Computed values

r2SCAN+D3(BJ) gives a sheet of ZrSn2S4Se2 in C2/m (2 layers) an electron affinity (EA) of 5.7 eV.
SevenNet-0+D3(BJ) (machine-learned potential) predicts that RhSeI in P21/m (remark: doubtful: it relaxed to a cell whose proportions differ from the given one's by over 8%) has a mean atomic volume of 24 Å3/atom.